Computed values

hexagonal Ni4InSb(11-20) surface (No. 187), 8.4 Å slab / GGA-PBE / D(E) averaged from about 0.2 eV below to about 0.2 eV above E_F 0.706 states/eV per atom
TaMoN2 (Imm2), (100) surface, 4.3 Å film / GGA-PBEsol / D(E) averaged from about 0.2 eV below to about 0.2 eV above E_F 0.719 states/eV per atom
WRuO4 (Cmmm), (100) surface, 10.1 Å film / r²SCAN / D(E) averaged from about 0.2 eV below to about 0.2 eV above E_F 0.531 states/eV per atom
Ca2GaSn (Amm2) / GGA-PBE / D(E) averaged from about 0.2 eV below to about 0.2 eV above E_F 0.323 states/eV per atom / average v_F 4.380 10⁵ m/s